Within HSE06 on r²SCAN geometries, an O atom (bonded to 1 In, 1 Ga and 1 Zn; 3.81 Å from the defect) at an O vacancy (charge +2; the missing O was bonded to 2 In, 1 Ga and 1 Zn; nearest metals In at 2.3 Å, Zn at 2.5 Å, In at 3.0 Å, Ga at 3.3 Å and Ga at 3.4 Å) in a-InGaZnO4 cooled at a rate of 270 × 10¹² K/s (remark: such values missed their lab check; a learned potential made the glass; includes a lasting rearrangement of the glass) is found to have a ¹⁷O NMR quadrupolar coupling parameter C_Q of 3.60 MHz.